Computed values

| Formula | Case | Method | Remark | Log10 of the uptake rate on nitrided Si over that on SiOCH (150 °C) |
|---|---|---|---|---|
| Si(100)-(2×1), with one NH2 and one H on each dimer, and every NH2 on the same side of the row versus methylated amorphous SiO2 (a model of SiOCH), with 2.8 Si-CH3 and 1.4 OH per nm² | initial uptake of tricarbonyl(2,3-dimethylbutadiene)ruthenium with no inhibitor, precursor at 10 Pa | transition-state theory on r2SCAN+rVV10 (no better than guessing on published processes) | this method missed its lab check on sticking probabilities; first steps on ideal surfaces, not a film's selectivity; one patch of a glass that a learned potential made; the slab may have a lower form; this approach missed its lab check on selectivity; uptake on SiOCH may be too low | -4.7 |